We ran optB88-vdW on ordered BaMgSe0.5S1.5 (Pmm2) and found that its ΔE_f is -2.1 eV atom⁻¹.
When Sc2YN3 (Immm) is calculated with DFT (r2SCAN), the calculated energy gap is 0.4 eV.
When Rh3Zn (Pmmm) is calculated with r2SCAN+SOC, the average volume per atom is 14 A^3/atom.
When Sn4GePb3 (Pmm2) is calculated with HSE03, the calculated energy gap is 0.0 eV.